DFT results

compound; space group; theory; result
V5Si3; P6_3/mcm, hexagonal; r2SCAN; "average Bader volume per V atom 10.8 Å^3; average Bader volume per Si atom 16.9 Å^3"
V4CTe5; C2/m, monoclinic; r2SCAN+rVV10; "average Bader volume per V atom 10.5 Å^3; average Bader volume per C atom 12.5 Å^3; average Bader volume per Te atom 31.5 Å^3"
TiICl2; P-1, triclinic; r2SCAN+U+rVV10; "average Bader volume per Ti atom 10.2 Å^3; average Bader volume per I atom 44.9 Å^3; average Bader volume per Cl atom 30.4 Å^3"
CaSc4O6; Cmcm; r2SCAN; "average Bader volume per Ca atom 11.3 Å^3; average Bader volume per Sc atom 9.1 Å^3; average Bader volume per O atom 13.4 Å^3"
MgSn2Se4; C2/m, monoclinic; r2SCAN+rVV10; "average Bader volume per Mg atom 6.3 Å^3; average Bader volume per Sn atom 22.9 Å^3; average Bader volume per Se atom 30.8 Å^3"
SrPd2Si; Pmmn, orthorhombic; r2SCAN; "average Bader volume per Sr atom 20.1 Å^3; average Bader volume per Pd atom 23.1 Å^3; average Bader volume per Si atom 18.7 Å^3"
Rb3Bi3US8; R-3m, rhombohedral; r2SCAN+rVV10; "average Bader volume per Rb atom 28.2 Å^3; average Bader volume per Bi atom 22.2 Å^3; average Bader volume per U atom 19.8 Å^3; average Bader volume per S atom 32.6 Å^3"
CaPbZn2F8; I-4; r2SCAN; "average Bader volume per Ca atom 11.4 Å^3; average Bader volume per Pb atom 19.5 Å^3; average Bader volume per Zn atom 10.0 Å^3; average Bader volume per F atom 14.3 Å^3"
Ba8SbP3I4; R-3m, rhombohedral; r2SCAN+rVV10; "average Bader volume per Ba atom 30.5 Å^3; average Bader volume per Sb atom 55.8 Å^3; average Bader volume per P atom 45.6 Å^3; average Bader volume per I atom 55.9 Å^3"
Fe2CrAl; P4/mmm; r2SCAN; "average Bader volume per Fe atom 14.7 Å^3; average Bader volume per Cr atom 10.8 Å^3; average Bader volume per Al atom 8.0 Å^3"
Ba2MnPd4As3; P-4m2, tetragonal; r2SCAN; "average Bader volume per Ba atom 24.4 Å^3; average Bader volume per Mn atom 14.6 Å^3; average Bader volume per Pd atom 20.7 Å^3; average Bader volume per As atom 21.5 Å^3"
ZnP2S6; C2/c; r2SCAN; "average Bader volume per Zn atom 13.3 Å^3; average Bader volume per P atom 10.5 Å^3; average Bader volume per S atom 27.4 Å^3"
Ba2TiAs2; Ibam, orthorhombic; r2SCAN+rVV10; "average Bader volume per Ba atom 30.4 Å^3; average Bader volume per Ti atom 12.6 Å^3; average Bader volume per As atom 39.3 Å^3"
PdVSe4; C2/m, monoclinic; r2SCAN+rVV10; "average Bader volume per Pd atom 15.3 Å^3; average Bader volume per V atom 10.0 Å^3; average Bader volume per Se atom 24.5 Å^3"
PdAgSb6; C2/m, monoclinic; r2SCAN+rVV10; "average Bader volume per Pd atom 20.6 Å^3; average Bader volume per Ag atom 20.9 Å^3; average Bader volume per Sb atom 29.6 Å^3"
C11H8Cl2N2OZn; C2/c, monoclinic; r2SCAN+rVV10; "average Bader volume per N atom 12.8 Å^3; average Bader volume per H atom 6.2 Å^3; average Bader volume per Zn atom 11.8 Å^3; average Bader volume per C atom 9.8 Å^3; average Bader volume per O atom 17.2 Å^3; average Bader volume per Cl atom 34.0 Å^3"